Calculated properties

FeCo$_6$ (#12)
functional: DFT-r2SCAN
formation energy E$_f$ of the most favorable swap defect between two different elements: -0.03 eV

tephroite (manganese orthosilicate)
functional: r2SCAN+U
formation energy: -2.53 eV atom⁻¹
experiment: formation enthalpy = -413.3 kcal/mol, or -2.56 eV/atom (tephroite, 298 K)

La$_2$Cu$_7$Al$_3$ (#10), (0 1 0) surface, slab: large
functional: DFT-r2SCAN
E$_{ads}$(O) from r2SCAN: -1.998 eV

Zr$_2$CoSi$_2$ (#12)
functional: r2SCAN+rVV10
highest magnetic moment on any atom: 0.91 Bohr magnetons
magnetisation μ$_{0M}$: 0.00 T
magnitude of the spin polarization at the Fermi level: 0.00 %
energy of the lowest non-ferromagnetic order relative to the ferromagnetic state: -11 meV per magnetic atom

Zr2InN (P63/mmc)
functional: DFT-r2SCAN
E$_{surf}$ for the lowest-energy termination of the most easily formed face: 1.47 J/m^2
WF of the most easily formed facet in its most stable termination: 3.68 eV

CdGaSbS (#160)
functional: r2SCAN+rVV10
volume per atom: 26.8 Å³ per atom

Cr2SiO4 (Fddd)
functional: DFT-HSE06
formation energy: -2.35 eV atom⁻¹

MgCd3O4 (P-43m)
functional: DFT-r2SCAN
density: 5.85 g/cm³
energy relative to competing phases: 111 meV/atom

ScTi$_2$O$_5$ (#63)
functional: DFT-r2SCAN
density: 3.80 g/cm³
energy relative to competing phases: 0 meV/atom
cohesive energy per atom: 6.90 eV atom⁻¹

Sc$_4$Sb$_3$Te (#65)
functional: DFT-r2SCAN
volume per atom: 25.4 Å³ per atom

Ti$_2$TaSn (#63)
functional: DFT-r2SCAN
formation energy: -0.30 eV atom⁻¹

Cd3Se2S (Cmc21)
functional: r2SCAN+rVV10
density: 5.36 g/cm³
energy relative to competing phases: 2 meV/atom
cohesive energy per atom: 2.82 eV atom⁻¹

PbNb$_{12}$Se$_{16}$ (#2)
functional: r2SCAN+rVV10
formation energy: -0.98 eV atom⁻¹

ordered Sn$_{0.125}$Si$_{0.875}$ (#215), (2 1 0) surface
functional: DFT-r2SCAN
specific surface energy: 1.31 J/m^2

Sr$_5$Au$_2$O$_8$ (#139)
functional: r2SCAN+rVV10
shear elastic modulus: 44 GPa
modulus of elasticity: 117 GPa

LiMgPdSb (#216)
functional: DFT-r2SCAN
formation energy: -0.49 eV atom⁻¹